Simulation summary

crystal  symmetry  case  method  remark  result
MoCr  Pm-3m, #221  (110) facet, 8.4 Å thick film  DFT-LDA  doubtful: it includes the strain energy of another functional's geometry  surface energy 3.44 J/m^2
SrSiO3  Pna21  Sb substituting for Si, 1 in 8  DFT-LDA  -  net spin magnetic moment per cell 1.003 Bohr magnetons; maximum spin magnetic moment on a single atom 0.232 Bohr magnetons
Hf6Sn2Ge  P-62m  (10-10) surface, 19.6 Å film  HSE  -  workfunction 3.98 eV
Sc2NiAl  P4/mmm  (110) surface, 4.5 Å film  HSE  -  workfunction 3.49 eV
Y4PdZn2Al  R-3m, #166  (10-10) facet, 4.3 Å thick film  r²SCAN  -  D(E) averaged from about 0.2 eV below to about 0.2 eV above E_F 1.118 states/eV per atom
FeCoAl2  P4/mmm  neutral Co-on-Al antisite, under +2.25% of biaxial strain in the (001) plane, 32-atom cell  r²SCAN  -  D(E) averaged from about 0.4 eV below to about 0.4 eV above E_F 0.514 states/eV per atom; DOS spin polarization near E_F -33.55 %; net spin magnetic moment per cell 6.454 Bohr magnetons; maximum spin magnetic moment on a single atom 2.073 Bohr magnetons
Ag3Cu  P4/mmm, #123  (110) facet, 6.0 Å thick film  r²SCAN  -  mean distance to the closest neighbouring atom 2.682 Å; height difference between the highest and lowest nuclei in the film 4.140 Å; minimum distance between any two atoms 2.582 Å
Au6In2Sn  C2/m, #12  (100) facet, 8.7 Å thick film  HISS  doubtful: it includes the strain energy of another functional's geometry  surface energy 0.78 J/m^2
YPd2Au8  -  thin (100)-oriented layer, ≈7-Å-thick layer with the outermost Au substituted by Li, indices in the ordered crystal's lattice basis  HISS  -  workfunction 3.91 eV
hexagonal YGaO3  P63cm  -  r²SCAN  -  E_form -3.00 eV/atom
CdInGaSe2Te2  C2, #5  neutral Ga-on-In antisite defect (GaIn), cell size N_atoms = 35  HSE  -  calculated largest energy gap near the Fermi level 1.760 eV; calculated gap between the highest occupied and lowest unoccupied levels 1.760 eV
KLi2F3  I4/mmm, #139  neutral F vacancy defect (VF) (4-fold site), 54-atom supercell, referenced to the pure elements  WC  doubtful: it includes the strain energy of another functional's geometry  E_f 6.87 eV
Sc2Ti2Ge2N  I4/mmm, #139  (100) facet, 10.0 Å thick film  HSE  -  workfunction 3.68 eV
KLuO2  P63/mmc  (11-20) surface, 8.4 Å film  optPBE-vdW  doubtful: it includes the strain energy of another functional's geometry  surface energy 1.24 J/m^2
BaCaSb  P4/nmm, #129  -  vdW-DF3-opt1  -  E_form -0.91 eV/atom
Ru5Ir  P-62m  -  GGA-PBEsol  -  E_form -0.04 eV/atom